According to DFT (r2SCAN), the point defect Au_Ni in trigonal NiAgCu2Al6 (#156) (substitution level 1/4) has a substitution energy of 1.07 eV.
At the r²SCAN+SOC level, the point defect P_Te in rhombohedral Sc2TeSe (#160) (substitution level 1/7) (remark: doubtful: it includes the strain energy of another functional's geometry) shows a substitution energy of -0.25 eV.
At the r²SCAN+SOC level, the point defect B_Si (site 3 of 5) in monoclinic Ta3Si5C8 (#6) (substitution level 1/10) (remark: doubtful: it includes the strain energy of another functional's geometry) shows a substitution energy of 1.28 eV.
At the MACE-MPA-0 (machine-learned potential) level, the point defect Sn_Ge (7-fold site) in orthorhombic Pt3Ge2 (#63) (substitution level 1/12) shows a substitution energy of 0.21 eV.
According to DFT (r2SCAN), the point defect Li_Mg (site 2 of 2) in orthorhombic Mg2ZnSn5O8 (#25) (substitution level 1/4) (remark: doubtful: it includes the strain energy of another functional's geometry) has a substitution energy of 1.04 eV.
According to DFT (PBEsol), the point defect Al_Cd in cubic Rb2CaCdF6 (#225) (substitution level 1/4) has a substitution energy of -2.07 eV.
According to DFT (PBEsol), Na substituting for Cd in Cu2CdGeS3Se (Cm) (1 in 4) has a substitution energy of -0.39 eV.
At the hybrid DFT (HSE06) level, the point defect N_O in hexagonal LaYO3 (#187) (substitution level 1/18) shows a substitution energy of 5.40 eV.
According to DFT (PBEsol), Si substituting for S in GeS2 (I-42d) (1 in 20) has a substitution energy of 2.04 eV.
At the hybrid DFT (HSE06) level, Sb substituting for Se in HgAl2SeTe3 (P1) (1 in 5) shows a substitution energy of 2.09 eV.
At the DFT (r2SCAN) level, the point defect Nb_Ti in tetragonal TiGaAl (#141) (substitution level 1/8) shows a substitution energy of 0.31 eV.
According to vdW-DF-C09, the point defect Rh_Sr in tetragonal SrHfO3 (#140) (substitution level 1/6) (remark: doubtful: it includes the strain energy of another functional's geometry) has a substitution energy of 9.47 eV.
According to DFT (r2SCAN), the point defect Cl_Te (site 1 of 5) in trigonal Hf3ZrSe3Te5 (#156) (substitution level 1/20) (remark: doubtful: it includes the strain energy of another functional's geometry) has a substitution energy of -1.09 eV.
At the r²SCAN+D3(BJ) level, the point defect Ag_Mg in rhombohedral SrMg2Cu2Sn2 (#166) (substitution level 1/8) shows a substitution energy of 0.34 eV.
According to WC, the point defect Ga_In (site 1 of 2) in trigonal Sr9In3O2 (#147) (substitution level 1/9) (remark: doubtful: it includes the strain energy of another functional's geometry) has a substitution energy of 0.42 eV.
According to hybrid DFT (HSE06), Ga substituting for In in YScInAl (P4mm) (1 in 8) has a substitution energy of -0.14 eV.